Simulation summary

Formula  System  Method  Remark  Result
the reaction Rh(CH3NC(CH3)NCH2)(CO)2* → Rh(CO)2* + CH3NC(CH3)NCH2* on Al/Rh-terminated RhAl(110)  -  RPBE//rev-vdW-DF2  -  energy barrier for the surface reaction from the adsorbed initial state 0.31 eV
sphalerite-structure Ga0.75Sc0.25N:Lu (4.17 at.% of cations)  relaxed lattice parameters and positions (zero stress), one Ga34Sc12Lu2N48 SQS, no configurational averaging  GGA-PBEsol  the same calculation in HSE06 missed its lab check  calculated electronic band gap (counting any defect levels) 2.29 eV